Computed values

hydroxylated m-HfO2(-111) with 2.3 terminal OH, 2.3 bridging OH and 2.3 H2O per nm², surface O atom (bonded to H and Hf, and to Ga of the adsorbate; level with the adsorbate-free surface's top heavy atom) beside the adsorbed product of the step O-H* + GaMe3 → O-GaMe2* + CH4, at a coverage of 0.76/nm² | HSE06 ΔSCF on r2SCAN+rVV10 geometries (remark: its lab check passed, but had no case like this; the product may have lower forms) | O 1s BE (vs. E_vac of the adsorbate-free surface, one-point calibration to experiment) 536.40 eV | O 1s CLS relative to the substrate component 1.68 eV